First-principles data

Compound, Space group, System, Method, Remark, Energy measured from that of the Pm ordering with an unlike-pair fraction of 60% [meV per atom]
Hf2S2SeTe, No. 8, "Cm chemical order, 50% hetero-pairs", DFT-LDA, doubtful: it includes the strain energy of another functional's geometry, -10.10